According to HSE06 hybrid DFT, an O vacancy with added NH near the interface of monoclinic HfO2(001) on amorphous SiO2 (0.7 Å into the monoclinic HfO2 from interface 1) (remark: one site in one model; not checked against measurements) has a binding energy (positive if bound) relative to a free NH radical (charge +2 before and after) of 1.99 eV, a binding energy (positive if bound) relative to a free NH radical (charge +1 before and after) of 3.64 eV, a binding energy (positive if bound) relative to a free NH radical (charge 0 before and after) of 6.06 eV and a binding energy (positive if bound) relative to a free NH radical (Fermi level at mid-gap of monoclinic HfO2) of 3.31 eV.